Li2CaCdCl6 [R3]
functional: r2SCAN
electron DOS effective mass: 0.69 m0
Nc at 300 K: 1.4e+19 per cm³
gap to the next-higher conduction band: 2.00 eV
valence-band hole effective mass: 4.9 m0
hole DOS mass mdh: 12 m0
effective density of states in the valence band at 300 K: 1.1e+21 per cm³

YPt7P2 [I4/mmm]
functional: r2SCAN
ρ × λ (worst axis): 20.8 ×10⁻¹⁶ Ω m²